Calculated properties

[HSE06] c-BN, Mg replacing B, charge 0, spin 1/2, about C3v symmetry, nucleus: B with 4 N at 1.53 to 1.57 Å, 1.53 Å from the atom with the most spin, mean of 3 alike: e²qQ/h for ¹¹B = 0.41 MHz, ηQ = 0.29, integrated spin magnetization in the atom's Voronoi volume = -0.005 electrons, spin-up minus spin-down s occupation in the atom's PAW sphere = -0.004 electrons, p-orbital spin population in the atom's PAW sphere = -0.008 electrons